r2SCAN+rVV10 run on initially unpassivated GaN(10-10) with chlorine adsorbed to an areal density of 8.1 atoms/nm², 0.99 nm² cell (remark: a rebuilt layer, which a real surface needn't reach) finished: mean Bader charge before the modification, lifted surface Ga bonded to 2 Cl of the added atoms = 1.55 e, mean Bader charge on the modified surface, lifted Ga bonded to 2 added Cl = 1.68 e, mean intact Ga–N back-bond length prior to modification for a raised surface Ga atom that binds 2 added Cl = 1.895 Å, average length of the intact Ga–N back bonds after surface modification (lifted surface Ga bonded to 2 added Cl) = 2.085 Å